{"compound": "amorphous Al2SiO5", "system": "reaction Si-O + HF → Si-F + H-O of one molecule with one Si-O bond, at one 1.58 Å bond picked for a low transition state, with the attacked Si bonded to 4 O, and the leaving O to 1 Si and 1 Al at an angle of 142° to the bond", "method": "transition-state theory on r²SCAN+rVV10", "remark": "not checked against measurements; a learned potential made the glass; other bonds change too; the highest of 4 saddles; the H passes by way of another atom; the attacked bond doesn't fully break; no tunnelling or back reaction", "base-10 logarithm of the ZPE-inclusive rate prefactor in s⁻¹ at 25 °C": 11.9, "base-10 logarithm of the ZPE-inclusive rate prefactor in s⁻¹ at 400 °C": 12.2, "base-10 logarithm of the ZPE-inclusive rate prefactor in s⁻¹ at 900 °C": 12.3}
{"compound": "amorphous SiBCN with 8% H (modelled as Si28B24N54C8H10)", "system": "reaction Si-N + H2 → Si-H + H-N of one molecule with one Si-N bond, at one 1.75 Å bond picked as typical, with the attacked Si bonded to 4 N, and the leaving N to 1 B and 2 Si at angles of 109° and 129° to the bond", "method": "transition-state theory on r²SCAN+rVV10", "remark": "not checked against measurements; the glass is a bond-switching model; the attacked bond doesn't fully break; no tunnelling or back reaction", "base-10 logarithm of the ZPE-inclusive rate prefactor in s⁻¹ at 25 °C": 11.9, "base-10 logarithm of the ZPE-inclusive rate prefactor in s⁻¹ at 400 °C": 11.9, "base-10 logarithm of the ZPE-inclusive rate prefactor in s⁻¹ at 900 °C": 11.8}
{"compound": "amorphous hydrogenated silicon carbonitride (a-SiCN:H) containing 39 at.% hydrogen (Si36N22C28H54 model)", "system": "reaction Si-CH3 + H2S → Si-SH + CH4 of one molecule with one Si-CH3 bond, single representative site, bond length 1.85 Å, nearest neighbors 1 H, 2 N and 1 C for the attacked Si and 3 H and 1 Si for the leaving C, whose other bonds lie at 110°, 111° and 111° to the breaking bond", "method": "transition-state theory on r²SCAN+rVV10", "remark": "not checked against measurements; the glass is a bond-switching model; no tunnelling or back reaction", "base-10 logarithm of the ZPE-inclusive rate prefactor in s⁻¹ at 25 °C": 11.3, "log10(k/s⁻¹) at 400 °C, with the molecule already next to the bond": -7.7, "log10 of the rate in s⁻¹, normalized per bond, at the equilibrium gas loading for 1 bar and 400 °C": -10.4, "base-10 logarithm of the ZPE-inclusive rate prefactor in s⁻¹ at 400 °C": 11.1, "log10(k/s⁻¹) at 900 °C, with the molecule already next to the bond": 0.3, "log10 of the rate in s⁻¹, normalized per bond, at the equilibrium gas loading for 1 bar and 900 °C": -3.4}
{"compound": "a-HfSiO4", "system": "reaction Hf-O + H2O → Hf-OH + H-O of one molecule with one Hf-O bond, one typical site: 2.24 Å bond, attacked Hf with 6 O neighbors, leaving O with 1 Si and 2 Hf neighbors, angles to the bond 104° and 127°", "method": "transition-state theory on r²SCAN+rVV10", "remark": "not checked against measurements; a learned potential made the glass; other bonds change too; includes the molecule's move from another atom, where it may react more easily; the attacked bond doesn't fully break; no tunnelling or back reaction", "base-10 logarithm of the ZPE-inclusive rate prefactor in s⁻¹ at 25 °C": 13.7, "base-10 logarithm of the ZPE-inclusive rate prefactor in s⁻¹ at 400 °C": 12.8, "base-10 logarithm of the ZPE-inclusive rate prefactor in s⁻¹ at 900 °C": 12.5}
{"compound": "organosilicate glass (SiCOH) with CH3/Si = 1 (Si22C22O33H66 model)", "system": "reaction Si-CH3 + NH3 → Si-NH2 + CH4 of one molecule with one Si-CH3 bond, one bond chosen as representative, 1.84 Å long, coordination 3 O + 1 C at the attacked Si and 3 H + 1 Si at the leaving C, angles to the bond at that C 109°, 111°, 113°", "method": "transition-state theory on r²SCAN+rVV10", "remark": "not checked against measurements; the glass is a bond-switching model; other bonds change too; includes the molecule's move from another atom, where it may react more easily; no tunnelling or back reaction", "base-10 logarithm of the ZPE-inclusive rate prefactor in s⁻¹ at 25 °C": 16.6, "log10(k/s⁻¹) at 400 °C, with the molecule already next to the bond": 0.8, "base-10 logarithm of the ZPE-inclusive rate prefactor in s⁻¹ at 400 °C": 15.0, "log10(k/s⁻¹) at 900 °C, with the molecule already next to the bond": 6.5, "base-10 logarithm of the ZPE-inclusive rate prefactor in s⁻¹ at 900 °C": 14.6}
{"compound": "porous OSG (SiCOH) with CH3/Si = 2/3 (Si27C18O45H54 cell)", "system": "reaction Si-O + H2 → Si-H + H-O of one molecule with one Si-O bond, attack at the Si of one SiO3C1 unit, 1.62 Å bond taken as typical, leaving O shared by 2 Si with a bridging angle of 139°", "method": "transition-state theory on r²SCAN+rVV10", "remark": "not checked against measurements; the glass is a bond-switching model; no tunnelling or back reaction", "base-10 logarithm of the ZPE-inclusive rate prefactor in s⁻¹ at 25 °C": 8.9, "log10(k/s⁻¹) at 400 °C, with the molecule already next to the bond": -12.2, "log10 of the rate in s⁻¹, normalized per bond, at the equilibrium gas loading for 1 bar and 400 °C": -14.7, "base-10 logarithm of the ZPE-inclusive rate prefactor in s⁻¹ at 400 °C": 9.0, "log10(k/s⁻¹) at 900 °C, with the molecule already next to the bond": -3.3, "log10 of the rate in s⁻¹, normalized per bond, at the equilibrium gas loading for 1 bar and 900 °C": -5.6}
{"compound": "fluorosilicate glass (SiOF) with 7% F (modelled as Si36F8O68)", "system": "reaction Si-F + H2O → Si-OH + HF of one molecule with one Si-F bond, at one 1.58 Å bond picked as typical, with the attacked Si bonded to F at 1.58, O at 1.60, O at 1.62 and O at 1.62 Å, and the leaving F to 1 Si", "method": "transition-state theory on r²SCAN+rVV10", "remark": "not checked against measurements; the glass is a bond-switching model; no tunnelling or back reaction", "base-10 logarithm of the ZPE-inclusive rate prefactor in s⁻¹ at 25 °C": 12.6, "log10(k/s⁻¹) at 400 °C, with the molecule already next to the bond": 1.8, "log10 of the rate in s⁻¹, normalized per bond, at the equilibrium gas loading for 1 bar and 400 °C": -1.4, "base-10 logarithm of the ZPE-inclusive rate prefactor in s⁻¹ at 400 °C": 11.7, "log10(k/s⁻¹) at 900 °C, with the molecule already next to the bond": 5.7, "log10 of the rate in s⁻¹, normalized per bond, at the equilibrium gas loading for 1 bar and 900 °C": 1.6}
{"compound": "a-SiC:H (42 at.% H, Si40C44H60)", "system": "reaction Si-CH3 + H2 → Si-H + CH4 of one molecule with one Si-CH3 bond, for cleavage of one typical Si–C bond of length 1.88 Å, Si center bound to 4 C, departing C bound to 3 H and 1 Si, angles at C of 106°, 108° and 120° to the bond", "method": "transition-state theory on r²SCAN+rVV10", "remark": "not checked against measurements; the glass is a bond-switching model; other bonds change too; no tunnelling or back reaction", "base-10 logarithm of the ZPE-inclusive rate prefactor in s⁻¹ at 25 °C": 12.1, "log10(k/s⁻¹) at 400 °C, with the molecule already next to the bond": -9.4, "log10 of the rate in s⁻¹, normalized per bond, at the equilibrium gas loading for 1 bar and 400 °C": -16.1, "base-10 logarithm of the ZPE-inclusive rate prefactor in s⁻¹ at 400 °C": 11.8, "log10(k/s⁻¹) at 900 °C, with the molecule already next to the bond": -0.6, "log10 of the rate in s⁻¹, normalized per bond, at the equilibrium gas loading for 1 bar and 900 °C": -6.4}